Computed values

## additional F atom in a-Ru50Ta50, mean over cells, at the highest saddle of the easiest endless path
r2SCAN results
remark: a learned potential made the glass
distance from F to the nearest host atom: 2.08 Å
coordination number of F: 4

## additional F atom in a-Ta4N5, mean over cells, at the most stable site
r2SCAN results
remark: a most stable site has a host atom moved to another place, and a lower one may have been missed; a learned potential made the glass
distance from F to the nearest host atom: 2.13 Å
coordination number of F: 3.7

## additional F atom in a-Mo2C, mean over cells, at the highest saddle of the easiest endless path
r2SCAN results
remark: a learned potential made the glass
distance from F to the nearest host atom: 2.06 Å
coordination number of F: 5.3

## additional F atom in a-Ti42Si8N50, mean over cells, at the highest saddle of the easiest endless path
r2SCAN results
remark: a learned potential made the glass
distance from F to the nearest host atom: 1.90 Å
coordination number of F: 4.3